compound & symmetry & method & formation energy [eV/atom] \\
\hline
Rb$_2$Pd$_3$Te$_4$ & Fddd & r2SCAN & -0.73 \\
BaSr3Cu8O16 & P-4 & r2SCAN & -1.45 \\
Cs$_2$AlBS$_4$ & P2/c & r2SCAN+rVV10 & -1.26 \\
rhombohedral La2NiMnO6 & R-3 & r2SCAN+U & -2.84 \\
NaAuSe & Pnma & r2SCAN+rVV10 & -0.68 \\
BaICl & Pnma & r2SCAN & -2.57 \\
Ti$_2$Ta$_2$S$_5$ & R3m & r2SCAN+D4 & -1.42 \\
LaCuGeTe$_3$ & Cmcm & r2SCAN+rVV10 & -0.78 \\